Calculated properties

zirconium tungsten oxide (ZrW$_{2}$O$_{8}$) (space group No. 15); GGA-PBEsol; onset of strong absorption (10 per μm): 3.458 eV; reflectance at 589 nm: 19.85 %; refractive index at 589 nm: 2.607; extinction coefficient at 589 nm: 0.000; refractive index at 193 nm: 1.913; extinction coefficient at 193 nm: 1.282